DFT results

HSE06-D3(BJ)//r2SCAN+rVV10 predicts that a neutral As atom on Ge's site in Ge(110) surface with Cl termination (surface supercell of 1.36 nm²) (remark: r2SCAN+rVV10 missed its lab check; includes the strain of a crowded layer) has a segregation energy from the sixth atomic layer to the top atomic layer (negative if favourable) of -0.20 eV, a segregation energy from the sixth atomic layer to the fourth atomic layer (negative if favourable) of -0.04 eV and a segregation energy from the sixth atomic layer to the top atomic layer, with that site's Cl gone to the gas as ½ Cl2 (negative if favourable) of -0.31 eV.
HSE06 on r2SCAN geometries predicts that an O atom (bonded to 2 In and 1 Ga; 2.79 Å from the defect) at interstitial H (charge -1; as H on metal; nearest metals In at 1.8 Å, In at 1.9 Å, Zn at 3.0 Å, In at 3.2 Å and Ga at 3.2 Å) in a-In–Ga–Zn–O with cation ratio In:Ga:Zn = 3:2:1 (remark: such values missed their lab check; a learned potential made the glass; usually not the lowest form at this charge; includes a lasting rearrangement of the glass) has a quadrupole coupling C_Q of ¹⁷O of 4.88 MHz.
DFT-HSE06 gives lanthanum-substituted HfO2 in the ferroelectric o-phase (Pca21) with a cation doping level of 12.5%, a compensating vacancy concentration of 3.12% of O sites and sequential dopant filling of adjacent (001) cation layers (fully relaxed Hf28La4O62 supercell) (remark: not checked against measurements; the polar phase is strongly distorted) a Hill bulk modulus of 205 GPa and a Hill shear modulus of 91 GPa.
LAK on r2SCAN geometries predicts that a Zn atom (bonded to 4 O at 1.94 to 2.01 Å) (the higher in coupling of 2 such) in amorphous indium zinc oxide with an atomic In:Zn ratio of 1:5 (pristine, quenched model 6) (remark: such values missed their lab check; a learned potential made the glass; the sign means little, as η is near 1) has a quadrupole coupling C_Q of ⁶⁷Zn of 19.2 MHz.